Simulation summary

With DFT (r2SCAN), we obtain for ZrCuIn (P-62m, #189) an electrons per atom (filled shells, Zr 4d) of 3.1, a band centre from the Fermi level (filled shells, Zr 4d) of -1.92 eV, an electrons per atom (filled shells, Cu 3d) of 9.6, a band centre from the Fermi level (filled shells, Cu 3d) of -3.60 eV, an electrons per atom (filled shells, In 5s) of 1.1 and a band centre from the Fermi level (filled shells, In 5s) of -6.49 eV.